First-principles data

compound	space group	case	theory	remark	result
PtYCd2	Cmcm, orthorhombic	-	GAM	doubtful: it includes the strain energy of another functional's geometry	formation energy from the elements -0.36 eV per atom
Pt2TiSe3Te3	P31m, trigonal	-	r²SCAN+D3(BJ)	-	formation energy from the elements -0.57 eV per atom
ZnGaAlS4	I-4	-	DFT (PBEsol)	-	formation energy from the elements -0.89 eV per atom
NiRh4Hf3	P4/mmm, tetragonal	-	r2SCAN meta-GGA	-	formation energy from the elements -0.78 eV per atom
PtVSe3Te	C2/m, monoclinic	-	DFT-LDA	-	total magnetic moment per atom 0.21 Bohr magnetons per atom
Sn2CoFeLa6	I4mm, tetragonal	-2% [100] uniaxial strain	SevenNet-l3i5 (machine-learned potential)	doubtful	strain energy 1.347 meV atom⁻¹; axial stress under uniaxial loading (tensile positive) -0.715 GPa
Pd3Ag2	P4/mmm	+1% biaxial strain in the (001) plane	DFT-LDA	-	electronic DOS in a window of about ±0.2 eV centered on the Fermi energy 0.866 states/eV per atom
SnAlRu3Y	P6/mmm, hexagonal	-	DFT-LDA	-	calculated electronic band gap 0.00 eV
CsInZnF6	P312	-	MGGAC	-	electron effective mass 0.64 mₑ
AlGa4AgSe8	P-42m, tetragonal	-	DFT (PBEsol)	-	bulk modulus B_0 39 GPa
Sn2CuAuPd4	Pmmm, orthorhombic	-4.5% biaxial strain in (001), no Poisson relaxation	SOGGA11	-	calculated electronic band gap 0.00 eV
Sn3Cu	Pm-3m, cubic	cell parameters taken from CuIn3	r2SCAN meta-GGA	-	average nearest-neighbor distance 3.131 Å; mean distance between the tin site and the 12 closest atoms 3.131 Å
Ga6AsSb5	R3, rhombohedral	-	HSE06 hybrid DFT	-	calculated smallest valence-to-conduction band gap at the same k-point 0.476 eV
Ir6FeW	P4/mmm, tetragonal	-	DFT (PBEsol)	-	lattice constant a 5.401 Å; lattice parameter c 3.821 Å; ρ 20.75 g/cm³; average nearest-neighbor distance 2.698 Å
FeHf2Ge	Cmcm, orthorhombic	-	MACE-MPA-0 (machine-learned potential)	-	average volume per atom 16.8 Å3/atom
Co2Ga2Sn	P-3m1	-	DFT-LDA	-	electronic DOS in a window of about ±0.2 eV centered on the Fermi energy 0.678 states/eV per atom
MgLi2SiS2Se2	Pm	Pm order with 50% unlike pairs	M06	-	calculated electronic band gap 4.30 eV
Sn3VS7Se	P3m1, trigonal	-2% isotropic strain within the (0001) plane	PBEsol+DMFT	-	highest long-lived on-site d-electron moment in the paramagnetic (PM) phase 1.161 Bohr magnetons; largest unscreened (instantaneous) d-shell local moment 1.985 Bohr magnetons; mass enhancement m*/m 2.071
KCaHgSb	P-43m	on the lattice of KBaHgSb	TASK	-	calculated electronic band gap 2.03 eV
Au2InSn	R-3m	-	MACE-MPA-0 (machine-learned potential)	doubtful: it relaxed to a cell whose proportions differ from the given one's by over 8%	average volume per atom 23.9 Å3/atom
FeMn3Co4	Im-3m, cubic	-	r²SCAN-L	-	total magnetic moment per atom 2.13 Bohr magnetons per atom
Nb2W3Ta2	R-3m, rhombohedral	-	DFT (PBEsol)	-	electronic DOS in a window of about ±0.2 eV centered on the Fermi energy 0.818 states/eV per atom; shear modulus (VRH average) 69.63 GPa; Young's modulus E in the Hill approximation 190.9 GPa; elastic stiffness coefficient c11 338.9 GPa; elastic stiffness coefficient c12 194.6 GPa; elastic stiffness coefficient c13 209.7 GPa
TiSnVS6	Cm, monoclinic	-	vdW-DF-cx	doubtful	electronic DOS in a window of about ±0.2 eV centered on the Fermi energy 0.394 states/eV per atom
Ga2In2SeTe3	R3m, rhombohedral	-3.6% biaxial strain in (0001), no Poisson relaxation	DFT (PBEsol)	-	mean biaxial stress (tension positive) -4.878 GPa